First-principles data

| formula | symmetry | case | method | result |
|---|---|---|---|---|
| La6TaO12 | R-3 | neutral point defect V_La, 38 atoms per supercell | PBEsol | density of states N(E) averaged over approximately EF ± 0.4 eV 0.951 states/eV per atom |
| IrWO5 | Amm2 | neutral point defect V_Ir, 28 atoms per supercell | r2SCAN | average outward displacement of the defect's nearest neighbors 0.102 Å; largest atomic shift in the host crystal 0.222 Å |
| Sc4GeCBi | P21/m | neutral point defect V_C, 28 atoms per supercell | PBEsol | density of states N(E) averaged over approximately EF ± 0.4 eV 0.738 states/eV per atom |
| Ca2Zn3Al (010) surface | Cm | film thickness 4.5 Å | r2SCAN | density of states N(E) averaged over approximately EF ± 0.2 eV 0.619 states/eV per atom |